cubic cesium cadmium trichloride by DFT (r2SCAN) => G_H 17.19 GPa, VRH Young's modulus 44.44 GPa, c11 64.07 GPa, c12 21.64 GPa, c44 14.92 GPa
GeF2 (Pnma), +1.5% biaxial strain in the (001) plane by PBE+D3(BJ) (remark: doubtful) => reciprocal of the direction-averaged inverse hole effective mass 5.595 m₀
AlAsTi (#43) by DFT (PBEsol) => DOS within ~0.2 eV of E_F 0.354 states/eV per atom
HgS (mercury(II) sulfide) (#186), -1% uniaxial strain along [11-20] by Stillinger-Weber (force field) => ΔE vs. the undeformed cell 0.536 meV/atom, uniaxial stress σ (positive in tension) -0.683 GPa
Al3Ga2N6Y (#156) by DFT (PBE) (remark: doubtful: the cell is unstable against strain in DFT) => c11 289.7 GPa, c12 97.68 GPa, c13 87.58 GPa, c33 326.9 GPa, c44 -59.76 GPa
AgFeO3Sr (#10) by DFT (PBEsol) => net magnetization 0.5 μB per atom
AlN4Sc3 (#139), +1% biaxial strain in the (001) plane, other dimensions held by PET-MAD-S 1.6 (machine-learned potential) => ΔE vs. the undeformed cell 3.162 meV/atom, half-trace of the in-plane stress tensor (compression negative) 4.645 GPa
MgSc2Ga2 (P4/mbm), +1.5% biaxial strain in the (001) plane by DFT (r2SCAN) => calculated energy gap 0.0 eV
La5Pb3 (#193), +1.2% biaxial strain in the (0001) plane by DFT (r2SCAN) => DOS within ~0.4 eV of E_F 0.923 states/eV per atom, ΔE vs. the undeformed cell 3.362 meV/atom, half-trace of the in-plane stress tensor (compression negative) 1.236 GPa
SnGe2Si3N8 (Pm) by PET-MAD-S 1.6 (machine-learned potential) => G_H 86.68 GPa, VRH Young's modulus 222.8 GPa, ν_VRH 0.285, H_V (empirical estimate) 13.09 GPa, longitudinal sound velocity v_l (polycrystalline) 7.925 km/s, v_t (polycrystal) 4.343 km/s
B2 MoW, started as P4/mmm by DFT (PBE) (remark: doubtful: it includes the strain energy of another functional's geometry) => energy per atom referenced to the CsCl-type structure 2.07 meV/atom
AlIn2P3 (#119) by MACE-MPA-0 (machine-learned potential) => c44 47.45 GPa, ν_VRH 0.306, H_V (empirical estimate) 5.314 GPa, longitudinal sound velocity v_l (polycrystalline) 5.643 km/s, v_t (polycrystal) 2.985 km/s, Debye characteristic temperature from elastic data 342.1 K
Sr3SiSe (P3m1) by PBE+D3(BJ) => calculated energy gap 0.5 eV
ClCuLaN (#160), at 1.5 GPa by HSEsol => calculated energy gap 3.2 eV
NbTi9 (#187) by DFT (PBEsol) => enthalpy of formation 0.0 eV atom⁻¹
Nb2O8Pb3 (#5), on the lattice of Pb3V2O8 by hybrid DFT (HSE06) => calculated energy gap 4.2 eV; vs measured: unstrained Nb2O8Pb3 (phase not stated): band gap = 2.72 eV